Calculated properties

Ti(CH3CH(CH2)CH3)CpCl2 adsorbed on Al-terminated Al3Ti(110) by RPBE//rev-vdW-DF2 (remark: the same calculation in rev-vdW-DF2 missed its lab check) => formation energy (reference phases: Ti(s), CH4(g), HCl(g), H2(g)) 7.29 eV
α-cristobalite SiO2(101) with 4.9 NH2 per nm², reaction N-H* + Si2Cl6 → N-Si(SiCl3)Cl2* + HCl (first ligand exchange; SiCl3 = trichlorosilyl), 1.63 nm² cell by rev-vdW-DF2//r²SCAN+rVV10 (remark: not checked against measurements; the surface is metastable, as it has a lower form) => E_ads of the unreacted molecule (negative = bound) -0.79 eV, net reaction energy including product desorption, from separated reactants to separated products -0.14 eV, energy of the separated products relative to the separated reactants, at the best site found -0.28 eV, reaction energy to the adsorbed product state, referenced to the separated reactants, before desorption -0.62 eV, product desorption energy 0.48 eV
neutral Fe atom interacting with a neutral Ta atom in vacuum, head-on approach along the lowest potential curve found, at the stated c.m. energy by scalar-relativistic MP2 (remark: not checked against measurements) => distance of closest approach at 300 eV 0.836 Å
non-crystalline In-Ga oxide of metal composition In:Ga = 3:1, Ga atom (bonded to 4 O; 2.84 Å from the defect) at interstitial H (charge -1; as H on metal; nearest metals In at 1.8 Å, In at 2.0 Å, Ga at 2.8 Å, In at 3.0 Å and Ga at 3.7 Å) by r2SCAN (remark: such values missed their lab check; a learned potential made the glass; usually not the lowest form at this charge) => ⁷¹Ga NMR quadrupolar coupling parameter C_Q 17.6 MHz, electric field gradient asymmetry parameter 0.59
BuSH adsorbed on amorphous Si3N4 with 4.3 NH2 and 4.3 NH per nm², adsorbed without dissociation, 0.86/nm² by r²SCAN+rVV10 (remark: one small patch, and a learned potential made the glass; the surface is metastable, as it has a lower form) => net Bader charge of the adsorbate -0.04 e, adsorption-induced vacuum level shift 0.24 eV
MgO, point defect Au_Mg, q = +1, 2S = 2, no scattering by free electrons or holes by HSE06 (partly with r²SCAN force constants) + T-matrix and Boltzmann transport (remark: the same calculation in r2SCAN missed its lab check on dopants that give free carriers; the defect's scattering is probably a little low; leaves out scattering by the defect's spin or reorientation) => lattice contribution to the thermal conductivity at 300 K with 1 × 10¹⁷ defects per cm³ 54.8 W/(m·K), phonon thermal conductivity at 300 K and a defect density of 1 × 10¹⁸ cm⁻³ 54.4 W/(m·K), lattice thermal conductivity κl (300 K, 1e19 defects/cm³) 51.1 W/(m·K), κ_latt(300 K) at a defect concentration of 1×10²⁰ cm⁻³ 37.6 W/(m·K), κ_lat(300 K) at a defect concentration of 1×10²¹ cm⁻³ 14.8 W/(m·K)
bare Mo(110), reaction Ru(EtCp)2 → C14H17Ru* + H* (by C-H scission; Ru(EtCp)2 = bis(ethylcyclopentadienyl)ruthenium) at a full inhibitor layer of pyridine (bound by pyridine → C5H4N* + ½ H2; 4.6 per nm²), less one molecule per cell,, 1.54 nm² cell, gas at 10 Pa by transition-state theory on r²SCAN+rVV10 (remark: not checked against measurements; the inhibitors move aside, over an unknown barrier; with estimated vibrations) => Arrhenius activation energy of the reaction from the adsorbed state at 250 °C 0.81 eV, base-10 logarithm of the Arrhenius A factor for reaction from the adsorbed precursor state in s⁻¹ at 250 °C 12.9, decadic logarithm of the rate coefficient in s⁻¹ for reaction out of the adsorbed state at 250 °C 5.1, lg(k_rev/s⁻¹), T = 250 °C 2.3, log10 γ (γ = reaction probability per collision) at 250 °C -6.0
reaction IrF2(NH2)(g) + e⁻ → IrF2⁺(g) + NH2(g) + 2e⁻ by ωB97M-V//ωB97X-D3(BJ) (remark: not checked against measurements) => thermochemical threshold Eth(0 K) 13.16 eV
layered h-AlN (constrained flat) with 50% Sc on the cation sublattice and the dopants successively filling adjacent c-planes, fully relaxed Al24Sc24N48 supercell by r²SCAN+rVV10 => cell volume normalized per cation site 23.20 Å3, unit-cell c/a ratio 1.193
decomposition of adsorbed CH3N(CH)CH2 to adsorbed CH3NCH and adsorbed CH2 on Al/Ir-terminated IrAl(110) by harmonic transition-state theory on RPBE//rev-vdW-DF2 => log10 k_fwd (s⁻¹) at 200 °C -0.7, log10 k_fwd (s⁻¹) at 300 °C 1.6, log10 k_fwd (s⁻¹) at 400 °C 3.3, log10(k_rev/s⁻¹) at 300 °C, per site at unit coverages 4.4
Si, Pd_Si–H_i pair, M_tot = 0 μ_B at q = +1, M_tot = 1 μ_B at q = 0 by r2SCAN (remark: this method missed its lab check) => (+/0) CTL above the VBM 0.27 eV, (+/0) CTL below the CBM 0.51 eV
w-AlN:B with B at 8.33% of cation sites, no applied stress, one SQS realization with cell contents Al44B4N48 by HSE06 => ε⊥(0) relative to c at fixed strain 8.05, static dielectric constant parallel to c at constant strain, ε∥^S 9.52